Calculated properties

WC predicts that Au3 Cu1 O8 Rb4 (Cm, no. 8) (P = 0.5 GPa) has a calculated direct gap E$_{g}$,dir of 0.635 eV.